{"formula": "La₂AgAu", "sg": "R3m", "xc": "DFT-PBEsol", "elastic constant C44 [GPa]": 12.30, "Drude plasma energy (mean over directions) [eV]": 2.464, "Drude plasma energy (in the basal plane) [eV]": 2.513, "Drude plasma energy (along c) [eV]": 2.363, "resistivity times mean free path, ρλ (mean over directions) [10⁻¹⁶ Ω m²]": 15.91, "resistivity times mean free path, ρλ (in the basal plane) [10⁻¹⁶ Ω m²]": 15.71}